compound & case & theory & Wiberg bond index of the Si–C bond to the leaving group & IAO charge on the central Si atom [e] & q_IAO(leaving C) [e] & Wiberg bond index (WBI) for the incipient Si–O bond \\
\hline
first transition state in the aqueous oxidation of the Si-C bond of SiF3-CH3 (a cluster model of a low-k organosilicate) by H2O2 with F⁻ & 3 further explicit waters, etchant at 1 mol/L, its parts already together, multistep oxidation; at this point: Si-O forms and H transfer & ωB97M-V/SMD//B3LYP-D4 & 0.83 & 1.96 & -0.94 & 0.22 \\
the first transition state in the aqueous oxidation of the Si-C bond of Si(OSiH3)3-CH3 (a cluster model of a low-k organosilicate) by H2O2 with F⁻ & 3 further explicit waters, etchant at 1 mol/L, its parts already together, multistep oxidation; at this point: Si-O forms and H transfer & ωB97M-V/SMD//B3LYP-D4 & 0.81 & 1.76 & -0.90 & 0.22 \\